{"formula": "the reaction Al(CH3)3* + RhF6* → Al(CH3)3F* + RhF5* on Rh(111)", "xc": "r²SCAN+rVV10//rev-vdW-DF2", "remark": "the same calculation in rev-vdW-DF2 missed its lab check; the energy of spin polarization is rev-vdW-DF2's; a lower minimum lies just before the saddle; only an estimate, as no saddle converged; the slab's lower magnetic state isn't used; further bonds break past the saddle; the top lies below the separated reactants or products", "activation barrier from the separately adsorbed reactants [eV]": -0.47}
{"formula": "surface reaction WO2Cl2_ads + Si_ads → WO2Cl_ads + SiCl_ads on Si-terminated tetragonal WSi2(112)", "xc": "rev-vdW-DF2", "remark": "this method missed its lab check; the surface itself rearranges", "activation barrier from the separately adsorbed reactants [eV]": 0.75}
{"formula": "surface step MoO2F2* + B* → MoO2F* + BF* on the (110) face of molybdenum", "xc": "r²SCAN+rVV10//rev-vdW-DF2", "remark": "the same calculation in rev-vdW-DF2 missed its lab check; the barrier may be too low, as DFT didn't follow the whole path; a lower minimum lies just before the saddle", "activation barrier from the separately adsorbed reactants [eV]": 0.50}
{"formula": "EtCp* + O* → cyclo[C(CHCH3)CHCHCHCH]* + OH* on Co(0001)", "xc": "RPBE//rev-vdW-DF2", "activation barrier from the separately adsorbed reactants [eV]": 1.38}
{"formula": "formation of SiH3SiH2SiH2* and HF* from Si3H8* and F* on the Si-terminated (011) facet of PtSi (unit cell with b < a < c)", "xc": "rev-vdW-DF2", "remark": "this method missed its lab check; only an estimate, as no saddle converged", "activation barrier from the separately adsorbed reactants [eV]": 1.78}
{"formula": "reaction Ru(dmbd)(CO)3* + O* → Ru(CH3C(CH)C(CH2)CH3)(CO)3* + OH* on Ru(0001) precovered with 7.5 O per nm²", "case": "1.59 nm² cell, dmbd: 2,3-dimethylbutadiene", "xc": "r²SCAN+rVV10//rev-vdW-DF2", "remark": "the same calculation in rev-vdW-DF2 missed its lab check on clean surfaces' barriers; an adsorbed state may be short-lived", "activation barrier from the separately adsorbed reactants [eV]": 1.41}
{"formula": "reaction MoOCl4* + Si* → MoOCl3* + SiCl* on Si-terminated hexagonal MoSi2(10-11)", "xc": "optB88-vdW//rev-vdW-DF2", "remark": "the same calculation in rev-vdW-DF2 missed its lab check", "activation barrier from the separately adsorbed reactants [eV]": 0.68}
{"formula": "surface reaction MoOCl4(ads) + SiI3(ads) → MoOCl3(ads) + SiClI3(ads) on Si-terminated Mo3Si(110)", "xc": "rev-vdW-DF2", "remark": "this method missed its lab check", "activation barrier from the separately adsorbed reactants [eV]": 1.08}
{"formula": "reaction Ti(N(CH3)2)4* + H* → Ti(N(CH3)2)3* + HN(CH3)2* on Al-terminated Al3Ti(110)", "xc": "RPBE//rev-vdW-DF2", "remark": "only an estimate, as no saddle converged", "activation barrier from the separately adsorbed reactants [eV]": 0.66}
{"formula": "surface step CH3* + O* → CH2* + OH* on the (111) face of iridium", "xc": "optB88-vdW//rev-vdW-DF2", "remark": "the same calculation in rev-vdW-DF2 missed its lab check", "activation barrier from the separately adsorbed reactants [eV]": 1.44}
{"formula": "surface reaction Pt(CH3)(ads) + H(ads) → Pt(ads) + CH4(ads) on Pt(111)", "xc": "rev-vdW-DF2", "remark": "this method missed its lab check; the saddle is only one stage's, and another may be higher; DFT didn't follow the whole path", "activation barrier from the separately adsorbed reactants [eV]": 0.47}
{"formula": "reaction Mo((CH3)3CN)2(N(CH3)2)2(NH)* + H* → Mo((CH3)3CN)2(N(CH3)2)(NH)* + HN(CH3)2* on Mo/N-terminated β-Mo2N(001)", "xc": "RPBE//rev-vdW-DF2", "activation barrier from the separately adsorbed reactants [eV]": 1.52}
{"formula": "elementary step AlH(CH3)2* + TiCl4* → AlH(CH3)2Cl* + TiCl3* on the Al-terminated (110) surface of γ-TiAl", "xc": "optB88-vdW//rev-vdW-DF2", "remark": "the same calculation in rev-vdW-DF2 missed its lab check", "activation barrier from the separately adsorbed reactants [eV]": 0.78}
{"formula": "H2_ads + Cl_ads -> HCl_ads + H_ads on IrAl(110) (mixed Al/Ir-terminated)", "xc": "r²SCAN+rVV10//rev-vdW-DF2", "remark": "the same calculation in rev-vdW-DF2 missed its lab check; only an estimate, as no saddle converged", "activation barrier from the separately adsorbed reactants [eV]": 1.35}
{"formula": "surface reaction H2O_ads + I_ads → HI_ads + OH_ads on Si-terminated TaSi2(10-12)", "xc": "RPBE//rev-vdW-DF2", "remark": "the surface itself rearranges", "activation barrier from the separately adsorbed reactants [eV]": 0.85}
{"formula": "elementary step Al(CH3CH(CH2)CH3)2* + CuI* → Al(CH3CH(CH2)CH3)2I* + Cu* on the Al termination of θ-CuAl2(001)", "xc": "r²SCAN+rVV10//rev-vdW-DF2", "remark": "the same calculation in rev-vdW-DF2 missed its lab check; the barrier may be too low, as DFT didn't follow the whole path", "activation barrier from the separately adsorbed reactants [eV]": 0.84}
{"formula": "HI* + F* -> HF* + I* step on the W(110) slab", "xc": "rev-vdW-DF2", "remark": "this method missed its lab check", "activation barrier from the separately adsorbed reactants [eV]": 0.09}
{"formula": "elementary step SiF* + H* → HF* + Si* on CoSi(100) with mixed Co/Si termination", "xc": "r²SCAN+rVV10//rev-vdW-DF2", "remark": "the same calculation in rev-vdW-DF2 missed its lab check; the slab's lower magnetic state isn't used", "activation barrier from the separately adsorbed reactants [eV]": 1.81}
{"formula": "the reaction RuCl2(CO)3* + SiI3* → RuCl(CO)3* + SiClI3* on Ru/Si-terminated CsCl-type RuSi(110)", "xc": "r²SCAN+rVV10//rev-vdW-DF2", "remark": "the same calculation in rev-vdW-DF2 missed its lab check; further bonds break past the saddle; the top lies below the separated reactants or products", "activation barrier from the separately adsorbed reactants [eV]": 0.86}
{"formula": "Si3H8(ad) + F(ad) → SiH3SiH2SiH2(ad) + HF(ad) on TiSi2(021) (C49 phase, Si termination, a < c < b)", "xc": "rev-vdW-DF2", "remark": "this method missed its lab check; an adsorbate has partly split; the surface itself rearranges; a lower path, on which other bonds change too, may exist; a much lower path may exist", "activation barrier from the separately adsorbed reactants [eV]": 2.25}
{"formula": "surface reaction RuF5(ads) + AlCl2(ads) → RuF4(ads) + AlCl2F(ads) on Al-terminated RuAl(100)", "xc": "rev-vdW-DF2", "remark": "this method missed its lab check", "activation barrier from the separately adsorbed reactants [eV]": 0.63}
{"formula": "the reaction N2H4* + Cl* → NH2NH* + HCl* on N/Ti-terminated TiN(100)", "xc": "r²SCAN+rVV10//rev-vdW-DF2", "remark": "the same calculation in rev-vdW-DF2 missed its lab check; freeing the products takes more than this barrier; only an estimate, as no saddle converged; a reactant or product has no intact minimum", "activation barrier from the separately adsorbed reactants [eV]": 1.69}
{"formula": "the reaction Hf(N(CH3)2)* + H* → Hf* + HN(CH3)2* on Si-terminated HfSi(210) (axes b < c < a)", "xc": "RPBE//rev-vdW-DF2", "remark": "a lower minimum lies just before the saddle; only an estimate, as no saddle converged", "activation barrier from the separately adsorbed reactants [eV]": 1.09}
{"formula": "reaction Ti(N(CH3)2)4* + H* → Ti(N(CH3)2)3* + HN(CH3)2* on Si-terminated TiSi(210) (axes b < c < a)", "xc": "rev-vdW-DF2", "remark": "this method missed its lab check", "activation barrier from the separately adsorbed reactants [eV]": 0.65}
{"formula": "reaction Ta((CH3)3CNH)(NH)* + H* → Ta(NH)* + (CH3)3CNH2* on N-terminated ε-TaN(10-11)", "xc": "rev-vdW-DF2", "remark": "this method missed its lab check; the saddle is only one stage's, and another may be higher; DFT didn't follow the whole path", "activation barrier from the separately adsorbed reactants [eV]": 2.81}
{"formula": "the reaction Si3H8* + Cl* → SiH3SiH2SiH2* + HCl* on Si-terminated NbSi2(10-12)", "xc": "r²SCAN+rVV10//rev-vdW-DF2", "remark": "the same calculation in rev-vdW-DF2 missed its lab check; a lower path, on which other bonds change too, may exist", "activation barrier from the separately adsorbed reactants [eV]": 2.16}
{"formula": "reaction Ni(acac)* + H* → Ni* + Hacac* on Al/Ni-terminated NiAl(110)", "case": "Hacac: acetylacetone (enol), acac: acetylacetonate", "xc": "optB88-vdW//rev-vdW-DF2", "remark": "the same calculation in rev-vdW-DF2 missed its lab check; the saddle is only one stage's, and another may be higher; DFT didn't follow the whole path", "activation barrier from the separately adsorbed reactants [eV]": 1.53}
{"formula": "surface step Al(CH3)2ClF* + RhF5* → Rh(CH3)F5* + Al(CH3)ClF* on the Al/Rh-terminated (110) face of RhAl", "xc": "RPBE//rev-vdW-DF2", "remark": "only an estimate, as no saddle converged; further bonds break past the saddle", "activation barrier from the separately adsorbed reactants [eV]": 1.06}
{"formula": "surface reaction TaCl5_ads + H_ads → TaCl4_ads + HCl_ads on Al-terminated Al3Ta(110)", "xc": "RPBE//rev-vdW-DF2", "remark": "only an estimate, as no saddle converged", "activation barrier from the separately adsorbed reactants [eV]": 1.14}